DFT results

r²SCAN+U run on SrMgCo2F8(10-1) surface [P2/m, No. 10], F-terminated, with F and 2 F beneath finished: F surface-atom displacement along the outward normal, referenced to the slab center = -0.19 Å
r²SCAN+rVV10 run on Ga4AlSb5 [R3m, No. 160], neutral Sb monovacancy (VSb), lattice site 3a (0 0 0.65), μ_Sb at the Sb-rich limit (remark: ends as Ga on Sb's site beside a vacancy of Ga) finished: defect formation energy = 2.9 eV
HSE06 run on wurtzite AlAs [P63mc], Al vacancy finished: E(-2/-3) - E_VBM = 1.41 eV, E_CBM - E(-2/-3) = 0.99 eV
r2SCAN run on Hf4ZrC4(110) surface [I4/m, No. 87], terminated by half a layer of Zr, with HfC beneath finished: work function Φ = 2.8 eV